First-principles data

CoTa₂V₃ in R3̄m, neutral vacancy on the vanadium sublattice (v_V), 24-atom simulation cell, with respect to the elemental phases | r²SCAN | formation energy 2.67 eV
Ba₄LiO₁₂Ta₃ in Im3̄m, neutral vacancy on the barium sublattice (V_Ba), 40-atom simulation cell, with respect to the elemental phases | GGA-PBEsol | formation energy 8.85 eV
F₂K₃NaO₆P₂ in P3̄m1, neutral interstitial lithium (Liᵢ), 28-atom simulation cell, with respect to the elemental phases | HSE (remark: doubtful: it includes the strain energy of another functional's geometry) | formation energy 2.25 eV
PdRu₃Ti₈ in P4/mmm, neutral titanium-on-ruthenium antisite defect (Ti_Ru) (site 2 of 2), 48-atom simulation cell, with respect to the elemental phases | GGA-PBEsol | formation energy 2.00 eV